Calculated properties

Formula  Symmetry  Method  Formation energy [eV atom⁻¹]
monoclinic Rb2InTiCl6  P21/c, no. 14  r2SCAN+U+rVV10  -1.87